DFT results

Within PET-OMat-S (machine-learned potential), cubic Sr2FeCuO6 (Fm-3m) (remark: without LO-TO splitting) is found to have a maximum zone-center phonon frequency (no LO-TO splitting) of 517 1/cm.

Within PBEsol, tetragonal Zr4CoCu (I422) (with the lattice vectors of Zr4CoAu) is found to have a calculated bandgap of 0.00 eV.

Within LDA, cubic ordered Sn0.125Si0.875 (P-43m) (ε_[110] = +1.5%, uniaxial) is found to have a mean atomic volume of 21.2 Å³/atom.

trigonal CsRbZrF6 (P-3m1) (uniaxial [1-100] strain of +1.5%, laterally clamped) was studied in r2SCAN, where its E_strain equals 0.107 meV per atom and its tension-positive uniaxial stress equals 0.658 GPa.